DFT results

crystal  system  functional  remark  integrated IR absorption intensity per cell, summed over both in-plane polarisations [km/mol]
(101) surface of α-cristobalite SiO2 with 4.9 Q³ silanols/nm²  band of the Si-O stretch of OH bonded to Hf and Si (mixed with the motion of the slab's own bonds; one mode per cell) at the reacting site before the step O-HfCl3* + H2S → O-HfCl2(SH)* + HCl (earlier: HfCl4 binds at O-H and loses Cl as HCl), A_cell = 1.6 nm²  DFT-PBEsol  not checked against measurements; less sure, as it couples to atoms that were held; rough, from few k-points  280
otherwise H-covered Si(110)  band of the bend of SiH bonded to three Si (6 modes per cell) at the reacting site after the step SiHCl3(g) → SiHCl2* + Cl* (at two bonded surface atoms (bare Si and bare Si)), 1.3 nm² cell  DFT-PBEsol  not checked against measurements; the product may have lower forms; rough, from few k-points  1400